DFT results

r2SCAN+rVV10 predicts that one adsorbed ruthenium atom at a step with a triangular microfacet (B type) on the (0001) surface of hafnium (remark: this method missed its lab check on barriers; the adatom is metastable, as it's lower once it enters or rearranges the surface; the program warned about an electronic state; the slab's magnetism may be an artefact) has a step-down diffusion barrier via atomic exchange, relative to the upper-edge site of 0.319 eV.